[HSE06] gallium nitride (GaN), Fe_Ga-F_N complex, charge +1, spin 2, about Cs symmetry, nucleus: Fe with 3 N at 1.94 to 1.95 Å, part of the defect and with the most spin (remark: transition-metal guests' couplings missed their lab check; the orbital term is left out, and may be large): ⁵⁷Fe hyperfine coupling constant A_1 (principal values A_1, A_2, A_3 in order of increasing magnitude) = -11.7 MHz, principal value of A(⁵⁷Fe) with the middle absolute value = -11.7 MHz, principal ⁵⁷Fe hyperfine coupling constant of largest magnitude = -27.0 MHz, core contribution to A_iso(⁵⁷Fe) = -29.7 MHz
[HSE06] HfSiO4 [I41/amd], Fe on Hf's site, charge -2, spin 2, about D2d symmetry, nucleus: Fe with 8 O at 2.16 to 2.39 Å, part of the defect and with the most spin (remark: transition-metal guests' couplings missed their lab check; the orbital term is left out, and may be large): ⁵⁷Fe hyperfine coupling constant A_1 (principal values A_1, A_2, A_3 in order of increasing magnitude) = -11.4 MHz, principal value of A(⁵⁷Fe) with the middle absolute value = -28.8 MHz, principal ⁵⁷Fe hyperfine coupling constant of largest magnitude = -28.8 MHz, core contribution to A_iso(⁵⁷Fe) = -32.2 MHz
[HSE06] beta-gallium oxide [No. 12], Hᵢ-Fe_Ga complex, charge 0, spin 2, on the Ga site with 6 O at a mean 2.00 Å, about C1 symmetry, nucleus: Fe with 6 O at 1.99 to 2.30 Å, part of the defect and with the most spin (remark: transition-metal guests' couplings missed their lab check; the orbital term is left out, and may be large): ⁵⁷Fe hyperfine coupling constant A_1 (principal values A_1, A_2, A_3 in order of increasing magnitude) = -8.02 MHz, principal value of A(⁵⁷Fe) with the middle absolute value = -24.2 MHz, principal ⁵⁷Fe hyperfine coupling constant of largest magnitude = -27.2 MHz, core contribution to A_iso(⁵⁷Fe) = -31.3 MHz